formula, symmetry, case, theory, calculated bandgap energy [eV]
monoclinic HfSnS2Te2, "P2/m, No. 10", "nanosheet, 2-layer", r2SCAN+D3(BJ), 0.00